Computed values

| Crystal | Symmetry | Theory | Calculated band-gap energy [eV] | experiment |
|---|---|---|---|---|
| C₇H₇BrSe | Pna2₁ | DFT-HSE06 | 3.95 | - |
| BiGaRuO₆ | P4₂nm | DFT-r2SCAN | 0.26 | - |
| Cu₃Sn | R-3m | DFT-r2SCAN | 0.00 | Cu3Sn (phase not stated): band gap = 0 eV (a metal, no gap) |
| WO₂F₂ | Cmcm | GW (G0W0@r2SCAN) | 5.04 | - |
| Cs₂PbBr₂F₂ | I4/mmm | DFT-HSE06 | 4.21 | - |
| Li₄IrTcO₆ | C2 | DFT-HSE06 | 1.92 | - |
| FePtCu₂ | I-4m2 | DFT-HSE06 | 0.00 | - |
| BaN | Cmmm | DFT-HSE06 | 0.00 | - |
| ScSAt | Pmmn | r2SCAN+rVV10 | 1.54 | - |
| BaCu₄Sn₂ | I4/mcm | DFT-r2SCAN | 0.00 | - |
| RaPaO2N | P4/mmm | DFT-HSE06 | 3.33 | - |
| NaCa₃IrO₆ | R-3c | DFT-HSE06 | 1.41 | - |
| Li₂Mn₅O₁₀ | P-1 | DFT-HSE06 | 1.97 | - |
| EuYb₂SbI₃ | P4/mmm | DFT-HSE06 | 0.91 | - |
| CaTaNb₂O₈ | Cmmm | DFT-HSE06 | 0.68 | - |
| Ca2EuV2O8 | R-3m | DFT-r2SCAN | 0.16 | - |
| La6PtS5 | C2/m | DFT-HSE06 | 0.00 | - |
| C₈H₂₀N₆O₄S₂ | P-1 | r2SCAN+rVV10 | 3.32 | - |
| ZrFe₂Al₅ | Cmme | DFT-r2SCAN | 0.00 | - |
| BaAgCuCl₅ | C2/c | DFT-HSE06 | 0.60 | - |
| NaAgPbF6 | P42nm | DFT-r2SCAN | 0.80 | - |
| O₂F | Cm | DFT-HSE06 | 3.72 | - |
| Cs₃AcV₂S₈ | P-3m1 | DFT-HSE06 | 2.27 | - |
| Cs2IrBr6 | Fm-3m | DFT-HSE06 | 1.03 | - |